At the r2SCAN level, the (11-20) face of Mg2Sb3 (P-3m1) (9.6 Å thick film) (remark: doubtful: it includes the strain energy of another functional's geometry) shows a specific surface energy of 0.37 J/m². At the LDA level, the (11-20) face of MgZnO2 (R-3m) (4.5 Å thick film) shows a specific surface energy of 2.21 J/m². According to PBEsol, the (100) face of FeB-type TiSi (6.5 Å thick film) has a specific surface energy of 2.57 J/m². According to PBEsol, the (110) face of HfPdBi (I4mm) (11.9 Å thick film) (remark: doubtful: it includes the strain energy of another functional's geometry) has a specific surface energy of 1.19 J/m². According to MACE-MPA-0 (machine-learned potential), the (110) face of FePt2Ni (P4/mmm) (3.8 Å thick film) has a specific surface energy of 1.97 J/m². According to PBE, the (100) face of MgPbO2 (P4/nmm) (6.4 Å thick film) has a specific surface energy of 0.61 J/m². At the PET-OMAD-S (machine-learned potential) level, the (100) surface of epsilon-Cu3Sn (Pmmn) (8.5 Å film) shows a specific surface energy of 1.03 J/m². According to PBEsol, the (11-20) face of AlInCO (P3m1) (8.7 Å thick film) has a specific surface energy of 0.35 J/m². At the PBE level, the (11-20) surface of AuCu2 (P-3m1) (6.8 Å film) shows a specific surface energy of 1.14 J/m². At the PBE level, the (11-20) face of La2YLuO6 (P3m1) (3.8 Å thick film) shows a specific surface energy of 0.89 J/m². At the PBEsol level, the (010) face of NbW (Cmme) (9.2 Å thick film) (remark: doubtful: it includes the strain energy of another functional's geometry) shows a specific surface energy of 2.98 J/m². According to LDA, the (100) face of FeB-type HfSi (10.2 Å thick film) has a specific surface energy of 2.81 J/m². At the r2SCAN level, the (001) surface of C49 TiSi2 (Cmcm) (3.6 Å film) shows a specific surface energy of 1.78 J/m². According to PBEsol, the (110) face of fcc Pt (8.4 Å thick film) (remark: doubtful: it includes the strain energy of another functional's geometry) has a specific surface energy of 2.35 J/m². Experiment gives Pt (Fm-3m) a mean surface energy of 2.28 J/m² (polycrystal). According to r2SCAN, the (010) face of HfZrO4 (Pmmn) (8.9 Å thick film) (remark: doubtful: it includes the strain energy of another functional's geometry) has a specific surface energy of 1.68 J/m². According to PBEsol, the (110) face of NbSb2 (C2/m) (10.0 Å thick film) has a specific surface energy of 1.27 J/m².